First-principles data

monoclinic LaHO₂ (P2₁/m) by DFT (PBEsol) => mean distance from the La site to its 7 nearest neighbours 2.478 Å